First-principles data

HfZrO<sub>4</sub> in P-1, Cd substituting for Hf, chemically ordered alloy; r²SCAN; shortest Cd–O separation, defect charge 0: 2.15 Å; Cd off-site displacement, q = 0: 0.11 Å; shortest Cd–O separation, defect charge -1: 2.15 Å; Cd off-site displacement, q = -1: 0.08 Å
zircon-type HfSiO<sub>4</sub>, Cd substituting for Hf; r²SCAN (remark: this charge state isn't settled); shortest Cd–O separation, defect charge +1: 2.06 Å; Cd off-site displacement, q = +1: 0.29 Å